Simulation summary

| Compound | Space group | System | Theory | Remark | Result |
|---|---|---|---|---|---|
| iridium | Fm-3m | atomic C adsorbate on the (111)-oriented surface, unreconstructed, with the B step (close-packed, with a triangular microfacet), on the vicinal (332) surface with terraces 12.5 Å wide, one C per 8.1 Å of step, with C at the step, bonded to 1 Ir of the step's edge | PBEsol | - | height h above the ideal (unrelaxed) step edge 1.52 Å; in-plane offset Δx from the unrelaxed step edge in the step-down direction 0.85 Å; closest C-Ir contact 1.72 Å |
| reaction ZrCpCl3* + Si* → ZrCpCl2* + SiCl* on Si-terminated ZrSi2(021) (axes c < a < b) | - | - | harmonic transition-state theory on optB88-vdW//rev-vdW-DF2 | the same calculation in rev-vdW-DF2 missed its lab check on barriers | 200 °C forward rate constant per site at unit coverages, log10(k/s⁻¹) 5.4; 300 °C forward rate constant per site at unit coverages, log10(k/s⁻¹) 6.6; 400 °C forward rate constant per site at unit coverages, log10(k/s⁻¹) 7.5; log10 of the reverse rate constant in s⁻¹ at 300 °C, per site at unit coverages 2.5 |
| surface reaction CH2C(CH)O_ads → CH2C(C)O_ads + H_ads on RuAl(110), Al/Ru termination | - | - | optB88-vdW//rev-vdW-DF2 | not checked against measurements | energy of reaction with all species adsorbed separately 0.05 eV |
| (-111) HfF4 | - | reaction Hf(hfac)* + 3 F* → Hf vacancy + HfF3(hfac)(g) at a top Hf atom (originally bonded to 6 F), 1.78 nm² cell | ωB97M-V//r2SCAN+rVV10 | not checked against measurements | energy required for desorption of the etch product 3.42 eV |
| amorphous In-Ga-Zn oxide (In:Ga:Zn = 2:1:3) | - | Zn atom (neighbours O at 1.94, 2.01 and 2.03 Å; H at 1.55 Å; nearest metal In at 2.91 Å; 1.55 Å from the defect) at interstitial H (charge -1; as H on metal; nearest metals Zn at 1.5 Å, Zn at 1.8 Å, Zn at 1.9 Å, Zn at 2.9 Å and Zn at 3.4 Å) | LAK on r2SCAN geometries | such values missed their lab check; a learned potential made the glass; usually not the lowest form at this charge; includes a lasting rearrangement of the glass | ⁶⁷Zn NQCC (C_Q) 21.3 MHz; electric field gradient asymmetry parameter 0.75 |
| reaction Ru(CH2CHCH2)2(cod)* → Ru(CH2CHCH2)(CH2CCH2)(cod)* + H* on Ru(0001) precovered with 7.5 CO per nm² | - | 1.59 nm² cell, cod: 1,5-cyclooctadiene | harmonic transition-state theory on r2SCAN+rVV10//rev-vdW-DF2 | the same calculation in rev-vdW-DF2 missed its lab check on clean surfaces' barriers; any barrier to entering the layer is left out; may be too fast, as any rise to the separated fragments isn't counted | base-10 logarithm of the reaction probability per incident gas molecule at 300 °C, if not blocked by the layer 0.0 |
| reduced-density amorphous InGaZnO4 (ρ = 5.53 g cm⁻³) | - | O atom (bonded to 2 In and 1 Zn; 3.45 Å from the defect) at an O vacancy with one H 3.2 Å away (charge -1; as H on metal; the missing O was bonded to 3 In and 1 Ga; the metals nearest to the vacant site are Zn at 1.4 Å, In at 1.8 Å, In at 2.3 Å, Ga at 3.0 Å and Ga at 3.5 Å) | r2SCAN | such values missed their lab check; a learned potential made the glass; metals trap two of the electrons, and in HSE06 such forms are almost never as stable as charge +1; includes a lasting rearrangement of the glass | ¹⁷O quadrupole coupling constant (C_Q) 4.55 MHz; electric field gradient asymmetry parameter 0.73 |
| indium zinc oxide (amorphous, 1 In per 5 Zn) | - | In atom (bonded to 6 O; 2.86 Å from the defect) at interstitial H (charge -1; as a hydroxyl; nearest metals Zn at 2.4 Å, Zn at 2.4 Å, Zn at 2.6 Å, Zn at 2.8 Å and In at 2.9 Å) | HSE06 on r2SCAN geometries | such values missed their lab check, which had only other elements; a learned potential made the glass; it may ionize in a larger cell; metals trap two of the electrons, and in HSE06 such forms are almost never as stable as charge +1 | ¹¹⁵In NQCC (C_Q) -66 MHz |
| α-cristobalite SiO2(101) with 4.9 single silanols per nm² | - | O atom (in C4H12NO3Si; bonded to 2 O) of the adsorbed product of the step O-SiH2(NEt2)* + O3 → O-SiH(NEt2)(OOOH)* (earlier: SiH2(NEt2)2 binds at O-H and loses NEt2 as HNEt2), coverage 0.61 per nm² | r2SCAN ΔSCF on r2SCAN+rVV10 geometries | not checked against measurements; the product may have lower forms | initial-state part of the O 1s shift (relative to O bonded to 2 O in gaseous O3) -4.07 eV |
| vapor-phase exchange reaction of IrCl3 with SiH3N(CH3)2 yielding Ir(N(CH3)2)Cl2 and SiH3Cl | - | - | transition-state theory with Eckart tunneling on ωB97M-V//ωB97X-D3(BJ) | not checked against measurements; needs a change of spin, so may be far slower; overstated, as the saddle lies below the reactants; strong spin-orbit coupling is left out | log10 of the high-pressure-limit rate constant (cm³ molecule⁻¹ s⁻¹) for the triplet pathway at 100 °C -9.5; log10 of the high-pressure-limit rate constant (cm³ molecule⁻¹ s⁻¹) for the triplet pathway at 200 °C -9.5; log10 of the high-pressure-limit rate constant (cm³ molecule⁻¹ s⁻¹) for the triplet pathway at 300 °C -9.8; log10 of the high-pressure-limit rate constant (cm³ molecule⁻¹ s⁻¹) for the triplet pathway at 400 °C -10.5 |
| amorphous InGaZnO_x (In/Ga/Zn molar ratio 5/1/6) | - | Zn atom (bonded to 4 O at 1.93 to 2.01 Å), defect-free, quenched sample 7 | HSE06 on r2SCAN geometries | such values missed their lab check; a learned potential made the glass | ⁶⁷Zn NQCC (C_Q) -10.7 MHz |
| wurtzite gallium(III) nitride | P63mc | Co-for-Ga substitution (Co_Ga), charge +2, no free-carrier scattering, 1e20 defects/cm³ | HSE06 (partly with r2SCAN force constants) + T-matrix and Boltzmann transport | the same calculation in r2SCAN missed its lab check on dopants that give free carriers; the change in the bonds probably reaches beyond the atoms calculated; from a small supercell, whose images affect the defect strongly | mean phonon-defect scattering rate τ⁻¹ at 1 THz from the mass perturbation V_M alone 0.0010 ns⁻¹; mean phonon-defect scattering rate τ⁻¹ at 1.5 THz from the mass perturbation V_M alone 0.0054 ns⁻¹; mean phonon-defect scattering rate τ⁻¹ at 2 THz from the mass perturbation V_M alone 0.018 ns⁻¹; mean phonon-defect scattering rate τ⁻¹ at 3 THz from the mass perturbation V_M alone 0.10 ns⁻¹; mean phonon-defect scattering rate τ⁻¹ at 4 THz from the mass perturbation V_M alone 0.50 ns⁻¹; mean phonon-defect scattering rate τ⁻¹ at 6 THz from the mass perturbation V_M alone 3.7 ns⁻¹ |
| I-precovered Mo(110) (5.3 I per nm²) with adsorbed CH3CH(CH3)OH | - | 1.12 nm² cell | rev-vdW-DF2 | - | d(O_ads–Mo_surf), shortest 2.27 Å; intramolecular C–C bond length of the adsorbed species 1.52 Å; C–O bond length in the adsorbate 1.47 Å |
| amorphous In-Ga-Zn oxide (In:Ga:Zn = 2:1:2) | - | O atom (neighbours Ga at 1.88 Å (which has 5 O), Zn at 2.04 Å (4 O), In at 2.18 Å (4 O), In at 2.25 Å (6 O); 2.43 Å from the defect) at an O vacancy (charge +2; the missing O was bonded to 2 In and 1 Zn; nearest metals In at 1.7 Å, In at 2.4 Å, Zn at 2.8 Å, Ga at 3.1 Å and Zn at 3.5 Å) | HSE06 ΔSCF on r2SCAN geometries | not checked against measurements; a learned potential made the glass; without the cell's charged background, about 0.2 eV higher per unit of positive charge | O 1s XPS binding energy shift vs. the mean over O atoms in the defect-free film 0.76 eV |
| ordered Mg0.5Zn0.5O | Pmc21 | P-for-O substitution (P_O), an ordered alloy, on the 2a site with 2 Mg + 2 Zn neighbours at a mean 1.98 Å, with the pure elements as reservoirs | HSE06 | an unsure finite-size correction; not checked against measurements | E_f(q = +7, E_F = E_VBM) -3.56 eV |
| Hf(NMe2)4 adsorbed on hydroxylated tetragonal SrTiO3(001), SrO-ended, with 3.3 OH that bridge two Sr and 3.3 lattice OH per nm² | - | coverage 0.83 per nm², intact | r2SCAN+rVV10 | the real surface's reconstruction is left out; the surface is metastable, as it has a lower form; a bond of the surface opens | length of the shortest adsorbate-to-surface C-Sr bond 3.08 Å; length of the shortest adsorbate-to-surface N-Sr bond 2.62 Å; length of the shortest adsorbate-to-surface Hf-O bond 2.09 Å; largest change in d(Hf–N) from the free to the adsorbed molecule 0.239 Å; largest change in d(C–N) from the free to the adsorbed molecule 0.020 Å; largest change in d(C–H) from the free to the adsorbed molecule -0.011 Å |
| O interstitial near the HfO2–Si(001) interface | - | 0.5 Å into the amorphous HfO2 from interface 1, the upper (001) face of Si against HfO2, bonded to 1 Hf + 2 Si at charge 0, bonded to 1 Hf + 1 Si at charge -2 | HSE06 | one site in one model; its rebonding leaves an atom further out short of a bond; this method missed its lab check | isotropic Si-29 hyperfine coupling constant of the atom with the largest spin density, charge state -1 -209.7 MHz |
| AlOs | Pm-3m | vacancy-assisted Ir migration, on Os's site, paired with a vacancy of Os | r2SCAN | this method missed its lab check; an upper bound | E_a for diffusion at constant c_v 2.88 eV |
| bare 2×2-reconstructed Si(111) containing adatoms and rest atoms, following bromine adsorption to 7.8 × 10¹⁴ cm⁻² | - | removal of one surface atom as SiBr4(g), 1.53 nm² cell | HSE06//r2SCAN+rVV10 | not checked against measurements; a rebuilt layer, which a real surface needn't reach; an upper bound | E_rem, lowest value among the sites found, any ligands sourced from the surface 3.73 eV |
| nickel monoaluminide | Pm-3m | vanadium-for-Al substitution, rich limits set by the pure elements or spontaneous vacancies, ignoring other compounds | PBEsol on r2SCAN geometries | not checked against measurements | defect formation energy of dissolved V, Ni-rich chemical potentials, bulk V reference -0.04 eV; defect formation energy of dissolved V, Al-rich chemical potentials, bulk V reference 1.08 eV |
| magnesium aluminum oxide spinel | Fd-3m | Ta-for-Al substitution (Ta_Al) | HSE06 | - | full width at half maximum of the emission band at room temperature for hole capture at charge +1 0.79 eV |
| boron nitride | F-43m | Fe-for-B substitution (Fe_B), charge -1, spin 2, about D2d symmetry, nucleus: B with 4 N at 1.50 to 1.59 Å, 2.6 Å from the atom with the most spin, mean of 8 alike | DD-PBE0 on HSE06 geometries | - | ¹¹B Fermi contact term A_iso 0.80 MHz; dipolar hyperfine coupling T of ¹¹B (A∥ = a_iso + 2T) 1.26 MHz; C_Q(¹¹B) -0.62 MHz; ∫(ρ↑ − ρ↓) dV over the atom's Voronoi cell 0.011 electrons |
| hexagonal wurtzite Al0.67Sc0.33N(0001) slab between the Ti-terminated (111) surfaces of two TiN electrodes shorted together | - | 8 cation planes thick, ordered alloy with zigzag chains of the rarer cation, rock-salt TiN strained to fit the film, abrupt single-domain model, with Sc in place of all the outermost cations at its top interface, polarized away from the top interface | RPBE on r2SCAN+rVV10 geometries | not checked against measurements; the electrode is strained by up to 5.6%; carriers spilled into the film in r2SCAN+rVV10, so barriers and fields reflect a pinned band edge, not the interface | shift in the top-electrode electron injection barrier, referenced to the stoichiometric interface -1.20 eV |
| amorphous InGaZnO_x (In/Ga/Zn molar ratio 1/4/1) | - | O atom (bonded to 3 Ga and 1 Zn; 3.71 Å from the defect) at an O vacancy holding one H (charge -1; as H on metal; the missing O was bonded to 1 In, 1 Ga and 2 Zn; nearest metals Zn at 1.9 Å, Zn at 2.0 Å, Ga at 2.2 Å, In at 2.2 Å and Ga at 3.4 Å) | HSE06 on r2SCAN geometries | such values missed their lab check; a learned potential made the glass; metals trap two of the electrons, and in HSE06 such forms are almost never as stable as charge +1; includes a lasting rearrangement of the glass | ¹⁷O quadrupole coupling constant (C_Q) 4.44 MHz |
| an O vacancy near the interface of amorphous Al2O3 on bixbyite In2O3(001) | - | 4.1 Å into the amorphous Al2O3 from interface 2, at a site bonded to 3 Al, Fermi level at the VBM of bixbyite In2O3, against O2 molecules | HSE06 | one site in one model; not checked against measurements | defect formation energy in charge state +1 2.62 eV; defect formation energy in charge state 0 6.46 eV |
| anatase (titania) | - | Mn-for-Ti substitution (Mn_Ti), net spin 4 μB at charge -1 and 5 μB at charge -2 | HISS | the carrier changes its orbital on the way; such barriers missed their lab check, and real ones can be far lower | electron capture barrier E_b (classical, CCD, initial charge state q = -1) 0.07 eV; Marcus-theory energy barrier to electron capture, initial charge -1 0.05 eV |
| HfZrO4 | Pc | S on O's site, on the O site with 2 Hf + 2 Zr neighbours at a mean 2.19 Å, net spin 1 μB at charge +5 and 0 μB at charge +4, in a metastable form at charge +4 | DD-r2SCAN + one-dimensional multiphonon theory with HSE06 coupling | it has rearranged away from the named sites; one charge is never the lowest (negative U); an unsure charge correction; one vibration describes it poorly; a lower structure may be missing; the host also self-traps holes; the repulsion is overstated; such values missed their lab check badly, and real capture can be far faster | hole capture cross section by direct multiphonon emission at room temperature for the defect in charge state +4 1.9e-20 cm² |
| gas-phase dissociative electron attachment e⁻ + Sc(NH2)(NEtMe)2 → Sc(NH2)(NEtMe)⁻ + NEtMe | - | - | ωB97M-V//ωB97X-D3(BJ) | not checked against measurements | thermodynamic energy threshold E_thr at 0 K 3.13 eV |
| gaseous Bi(OMe)2 | - | name: dimethoxobismuth | binary-encounter-Bethe (BEB) theory on G0W0 levels//ωB97X-D3(BJ) | not checked against measurements | total electron-impact ionization cross section at 8 eV 0.0401 Å²; total electron-impact ionization cross section at 10 eV 0.379 Å²; total electron-impact ionization cross section at 12 eV 1.24 Å²; total electron-impact ionization cross section at 15 eV 2.76 Å²; total electron-impact ionization cross section at 20 eV 5.92 Å²; total electron-impact ionization cross section at 30 eV 10.4 Å² |
| diffusion of the interstitial O along the coincidence interface of Al3Sc(111) with two sheets of graphene | - | matched at 3:16 surface cells, rotated by 30°, graphene strained by 1.8% and 1.8% | RPBE+D4 | the same calculation in r2SCAN missed its lab check; an idealized interface | energy barrier to migration along [10-1] 1.03 eV; energy barrier to migration along [-12-1] 1.03 eV; minimum migration barrier over directions, relative to the bulk value 0.60 eV; migration barrier in the easiest direction minus the bulk's, plus the segregation energy -1.04 eV |
| the reaction 2 Co(acac)3(g) + 11 Si2Cl6(g) → Co2Si(s) + 21 SiCl2(g) + 9 C2H2(g) + 12 CO(g) + 24 HCl(g) | - | acac: acetylacetonate | r2SCAN+rVV10//rev-vdW-DF2 | this method missed its lab check, putting depositions too far uphill | ΔE_elec of reaction 100.33 eV; ΔG at 200 °C with each gas at 1 bar 54.55 eV; ΔG at 300 °C with each gas at 1 bar 46.20 eV; ΔG at 400 °C with each gas at 1 bar 37.89 eV |
| the reaction Rh(acac)(CO)2* → Rh(acac)(CO)* + CO* on Rh(211) precovered with 11.2 B per nm² | - | 1.78 nm² cell, acac: acetylacetonate | rev-vdW-DF2 | this method missed its lab check on clean surfaces' barriers; the surface itself rearranges | activation energy (E_a) relative to the adsorbed reactant state 0.18 eV; energy of the activated complex relative to the reactant in the gas phase -3.19 eV |